Calculated properties

PBEsol predicts that CGa$_{2}$Ru$_{2}$Y [P4/mmm] has a frequency of the lowest Γ-point optical mode (negative values denote imaginary frequencies) of 103.0 cm⁻¹. PET-OMAD-S+D3(BJ) (machine-learned potential) predicts that InN$_{4}$Sc$_{2}$Y [Cmmm] has a frequency of the lowest Γ-point optical mode (negative values denote imaginary frequencies) of 135.7 cm⁻¹, an isotropic average of the lattice thermal conductivity tensor at 300 K of 9.505 W/(m·K) and a κ$_{l}$,avg (300 K, no isotope scattering) of 9.510 W/(m·K). PBEsol predicts that Cu$_{2}$HgSe$_{2}$Te$_{2}$Zr [Fmm2] ((100) in-plane biaxial strain of -1%) has a frequency of the lowest Γ-point optical mode (negative values denote imaginary frequencies) of 18.25 cm⁻¹. PBEsol gives ordered Mg$_{0.75}$Hg$_{0.25}$S [P$\bar{4}$3m] a frequency of the lowest Γ-point optical mode (negative values denote imaginary frequencies) of 53.88 cm⁻¹, a ⟨ε$_{∞}$⟩ of 5.132, an orientationally averaged refractive index in the long-wavelength limit of 2.265 and a n$_{e}$ − n$_{o}$ of 0.000.